Ni substituting for Pt in L12 Pt3In (Pm-3m) (1 in 24) was studied in DFT (r2SCAN), where its density of states within about 0.4 eV of the Fermi level equals 0.704 states/eV per atom.